Compound & System & Theory & Remark & Segregation energy from the film's middle (negative if favorable) [eV per Sr] \\
\hline
a free-standing (010) film of 6 cation layers cut from polar orthorhombic (Pca21) ZrO2 & polar axis c, 2×1 cell, bare, doped with 1 Sr for Zr and 1 O vacancy per 54 Å² cell, dopants in the outermost cation layer & PBEsol on r2SCAN+rVV10 geometries & the same calculation in r2SCAN+rVV10 missed its lab check; includes a rearrangement of a face with the dopants in the middle & -0.714 \\